Simulation summary

VSSe, sheet, on the lattice of TiSSe
functional: HSE06
magnetic moment: 0.33 μB/atom

orthorhombic FeCo9 (Amm2)
functional: PBE
magnetic moment: 1.69 μB/atom

trigonal Fe3Co2Mn (P-3m1)
functional: vdW-DF2
magnetic moment: 2.21 μB/atom

tetragonal FePtNi6 (P4/mmm), +1.5% biaxial strain in the (001) plane
functional: PBEsol
magnetic moment: 0.84 μB/atom

trigonal iron ditelluride (P-3m1)
functional: rev-vdW-DF2
remark: not the ground state
magnetic moment: 0.34 μB/atom

triclinic BaCr2V2O8 (P1)
functional: PBE+U
magnetic moment: 0.61 μB/atom

orthorhombic FeRhC (Pnma)
functional: PBE
magnetic moment: 0.44 μB/atom

CoCrS2I2, sheet
functional: PBEsol+U
magnetic moment: 0.83 μB/atom

orthorhombic Mg3FeF8 (Cmmm), +3.6% shear strain between [010] and [100]
functional: PBEsol+U
magnetic moment: 0.33 μB/atom

CrPSe4, sheet, +3% biaxial strain in its plane
functional: HSE06
magnetic moment: 0.50 μB/atom

cubic BaSrFeBiO6 (F-43m), at 8 GPa
functional: optB86b-vdW
remark: not the ground state
magnetic moment: 0.29 μB/atom

monoclinic CdMnTe2 (Cm), -1.5% uniaxial strain along [100]
functional: HSE06
magnetic moment: 0.00 μB/atom

rhombohedral Hf2ZrCr2N5 (R3m), +1% biaxial strain in the (0001) plane
functional: TPSS
magnetic moment: 0.48 μB/atom

trigonal K2Fe4O7 (P-31m)
functional: PBE+U
magnetic moment: 0.00 μB/atom

orthorhombic Mn2SeSO8 (Amm2), -1% biaxial strain in the (001) plane
functional: PBE+U
magnetic moment: 0.83 μB/atom

orthorhombic Co3Fe2Ni (Pmm2)
functional: PBE
magnetic moment: 1.74 μB/atom